{"compound": "F3KRb2", "space_group": "C2/c", "method": "r²SCAN", "ΔE_mix vs. Fm-3m KF and Fm-3m RbF [meV/atom]": 6.466}